Simulation summary

VIrSi (vanadium iridium silicide) [F-43m] was studied in PET-OMat-S (machine-learned potential), where its lowest zone-center optical phonon frequency (negative if imaginary) equals 246.7 cm^-1, its direction-averaged lattice contribution to the thermal conductivity at 300 K equals 34.04 W/m·K and its directionally averaged lattice thermal conductivity at 300 K without isotope scattering equals 34.40 W/m·K.
Within PET-OMat-S (machine-learned potential), KNaCdSn intermetallic [F-43m] is found to have a lowest zone-center optical phonon frequency (negative if imaginary) of 70.33 cm^-1.
Within GGA-PBEsol, MgNb2O6 (magnesium niobium oxide) [Amm2] is found to have a lowest zone-center optical phonon frequency (negative if imaginary) of 64.34 cm^-1, a mean high-frequency relative permittivity of 3.072 and a n_avg (long-wavelength limit, mean over directions) of 1.753.
Within rigid-ion Morse (force field), Ge1 Ni2 O4 [Fd-3m] (+1% isotropic strain within the (001) plane) is found to have a lowest zone-center optical phonon frequency (negative if imaginary) of 147.4 cm^-1.
Within GGA-PBEsol, ordered In0.2Al0.8As0.4Sb0.6 [Cm] (-2% uniaxial deformation along [010]) is found to have a lowest zone-center optical phonon frequency (negative if imaginary) of 38.02 cm^-1.
NaBaAlH6 (sodium barium aluminum hydride) [F-43m] was studied in r²SCAN, where its lowest zone-center optical phonon frequency (negative if imaginary) equals 90.10 cm^-1, its mean high-frequency relative permittivity equals 3.636, its n_avg (long-wavelength limit, mean over directions) equals 1.907 and its ne − no equals 0.000.
Within PET-OMat-S (machine-learned potential), CsRbLi2Te2 [P4mm] is found to have a lowest zone-center optical phonon frequency (negative if imaginary) of 51.59 cm^-1, a direction-averaged lattice contribution to the thermal conductivity at 300 K of 0.911 W/m·K, a κph(300 K) perpendicular to the c axis of 1.129 W/m·K, a c-axis lattice thermal conductivity at 300 K of 0.475 W/m·K and a directionally averaged lattice thermal conductivity at 300 K without isotope scattering of 0.920 W/m·K.
Within GGA-PBEsol, LiSmS2 (lithium samarium sulfide) [R-3m] ([0001]–[11-20] shear strain: +2.25%) is found to have a lowest zone-center optical phonon frequency (negative if imaginary) of 148.4 cm^-1.